Simulation summary

Task: estimate the r²SCAN result for a Ga atom (bonded to 4 O at 1.81 to 1.91 Å) in low-density non-crystalline InGaZnO4 (mass density 5.53 g/cm³) (sample 6, generated by quenching, no defect introduced) (remark: such values missed their lab check; a learned potential made the glass).
Answer: ⁷¹Ga quadrupole coupling constant (C_Q) 14.5 MHz and EFG asymmetry parameter η 0.31